Task: estimate the WC result for rhombohedral Al4Ti3O12 (R-3, no. 148) (remark: doubtful: it includes the strain energy of another functional's geometry).
Answer: formation energy -3.1 eV per atom

Q: What does DD-r²SCANH give for orthorhombic Mg2Cd3SSe4 (Imm2, no. 44)?
A: The calculated minimum vertical band gap is 2.825 eV.

Task: estimate the DFT-PBEsol result for tetragonal NiNbGe2 (P4/nmm, no. 129) ((100)-layered antiferromagnetic order).
Answer: cell volume per atom 15 Å³ per atom

Q: What does AM05 give for orthorhombic TaW2Ga (Ama2, no. 40)?
A: The average DOS within approximately ±0.2 eV of the Fermi level is 0.432 states/eV per atom.

Q: What does MN15-L give for monoclinic RbTlIn2Cl4 (P2/m, no. 10)?
A: The calculated minimum vertical band gap is 1.939 eV.

Task: estimate the DFT (r2SCAN) result for Ba2CuO2F2 (I4/mmm).
Answer: calculated band gap E_g 0.0 eV

Q: What does r²SCAN+rVV10 give for MoPt2Se6 (C2/m)?
A: The cell volume per atom is 22 Å³ per atom.

Q: What does hybrid DFT (HSE06) give for monoclinic AlCu5 (P2/m, no. 10)?
A: The average DOS within approximately ±0.2 eV of the Fermi level is 0.239 states/eV per atom.

Q: What does MS-PBEl give for CrCo3 (Pm-3m)?
A: The formation energy is 0.2 eV per atom.

Task: estimate the DFT-PBEsol result for tetragonal HgTa2O6 (P42/mnm, no. 136) (-3% isotropic strain within the (001) plane).
Answer: cell volume per atom 12 Å³ per atom

Task: estimate the DFT (r2SCAN) result for cubic nickel monogermanide (P213, no. 198) (+1% [111] uniaxial strain).
Answer: length of lattice vector a 4.676 Å, density 8.534 g/cm³, average distance from each atom to its closest neighbor 2.429 Å, shortest Ni–neighbor distance in the first coordination shell 2.423 Å, longest Ni–X distance (X = first-shell neighbor) 2.898 Å and mean transverse normal strain -0.343 %

Task: estimate the DFT-PBEsol result for triclinic Zn3CdHg2S6 (P1, no. 1).
Answer: Debye characteristic temperature from elastic data 244.4 K

Q: What does DFT-PBEsol give for trigonal NbPt4S6Se4 (P3m1, no. 156) (uniaxially strained by +2.4% along [11-20], zero transverse strain)?
A: The average DOS within approximately ±0.4 eV of the Fermi level is 0.238 states/eV per atom.

Task: estimate the r²SCAN+rVV10 result for MgCd3SSe3 (P3m1).
Answer: calculated band gap E_g 1.5 eV

Task: estimate the HSE06+D3 result for triclinic Se2S (P1, no. 1) (-3.6% isotropic strain within the (001) plane).
Answer: cell volume per atom 31 Å³ per atom

Task: estimate the DFT (r2SCAN) result for rhombohedral TiVMo2O6 (R3, no. 146) (+1% [0001] uniaxial strain).
Answer: average DOS within approximately ±0.2 eV of the Fermi level 0.331 states/eV per atom and uniaxial tensile stress (negative in compression) 1.605 GPa

Q: What does MS-PBEl give for LaNiCuSi2 (P4/nmm) (+0.5% biaxial strain in the (001) plane)?
A: The average DOS within approximately ±0.2 eV of the Fermi level is 0.381 states/eV per atom.

Task: estimate the DFT-PBEsol result for monoclinic Co4Ge (C2/c, no. 15).
Answer: formation energy -0.1 eV per atom

Task: estimate the DFT (r2SCAN) result for rhombohedral In7NAs6 (R3m, no. 160) (-1.6% isotropic strain within the (0001) plane).
Answer: cell volume per atom 26 Å³ per atom

Task: estimate the rVV10 result for triclinic C5H6N2S5 (P-1, no. 2).
Answer: cell volume per atom 14 Å³ per atom

Task: estimate the DFT (r2SCAN) result for tetragonal TaMnNi2 (P4/mmm, no. 123).
Answer: formation energy -0.2 eV per atom

Q: What does mBEEF give for tetragonal Ti2Mo2Ru (I4/mmm, no. 139) (+2.4% [100] uniaxial strain)?
A: The average DOS within approximately ±0.2 eV of the Fermi level is 0.472 states/eV per atom, the elastic strain energy is 8.491 meV atom⁻¹ and the uniaxial tensile stress (negative in compression) is 8.599 GPa.

Q: What does SevenNet-0 (machine-learned potential) give for cubic Ti3SnO (Pm-3m, no. 221)?
A: The formation energy is -1.3 eV per atom.

Q: What does MACE-MPA-0+D3(BJ) (machine-learned potential) give for monoclinic In2Sc3BN6 (Pm, no. 6) (remark: without LO-TO splitting)?
A: The highest Γ-point phonon frequency is 1172 1/cm.